First-principles data

| Formula | Symmetry | Case | Theory | Result |
|---|---|---|---|---|
| RbLiCd2Bi2 | P-3m1 | temperature: 600, doping: 20 | r²SCAN with spin-orbit coupling | electron conductivity effective mass m*c (n = 10²⁰ cm⁻³, T = 600 K) 0.21 m_0; conductivity effective mass at a hole concentration of 10²⁰ cm⁻³ and 600 K 0.37 m_0; power factor S²σ at optimal hole doping at 600 K for a relaxation time of 10 fs 18.6 μW/(cm K²); doping-optimized p-type power factor along the most favorable axis at 600 K for a 10 fs scattering time 24.1 μW/(cm K²) |
| NdN | Fm-3m | temperature: 600, doping: 20 | DFT (r2SCAN) | electron conductivity effective mass m*c (n = 10²⁰ cm⁻³, T = 600 K) 0.19 m_0; complexity factor (n-type, 10²⁰ carriers/cm³, 600 K) 3.7; maximum n-type power factor along the best axis at 600 K (τ = 10 fs) 18.7 μW/(cm K²); conductivity effective mass at a hole concentration of 10²⁰ cm⁻³ and 600 K 0.44 m_0; Fermi surface complexity factor at 600 K for a hole concentration of 10²⁰ cm⁻³ 9.5; doping-optimized p-type power factor along the most favorable axis at 600 K for a 10 fs scattering time 98.8 μW/(cm K²) |
| rhombohedral Sb2Te3 | R-3m, no. 166 | temperature: 600, doping: 20 | DFT (r2SCAN) | electron conductivity effective mass m*c (n = 10²⁰ cm⁻³, T = 600 K) 0.21 m_0; complexity factor (n-type, 10²⁰ carriers/cm³, 600 K) 5.6; maximum n-type power factor along the best axis at 600 K (τ = 10 fs) 77.3 μW/(cm K²); conductivity effective mass at a hole concentration of 10²⁰ cm⁻³ and 600 K 0.14 m_0; Fermi surface complexity factor at 600 K for a hole concentration of 10²⁰ cm⁻³ 12.1; doping-optimized p-type power factor along the most favorable axis at 600 K for a 10 fs scattering time 59.0 μW/(cm K²) |
| SrSn2As2 | R-3m | temperature: 600, doping: 20 | r²SCAN with spin-orbit coupling | electron conductivity effective mass m*c (n = 10²⁰ cm⁻³, T = 600 K) 0.30 m_0; power factor S²σ at optimal electron doping at 600 K for a relaxation time of 10 fs 55.3 μW/(cm K²); maximum n-type power factor along the best axis at 600 K (τ = 10 fs) 72.5 μW/(cm K²); conductivity effective mass at a hole concentration of 10²⁰ cm⁻³ and 600 K 0.35 m_0; power factor S²σ at optimal hole doping at 600 K for a relaxation time of 10 fs 14.4 μW/(cm K²); doping-optimized p-type power factor along the most favorable axis at 600 K for a 10 fs scattering time 17.4 μW/(cm K²) |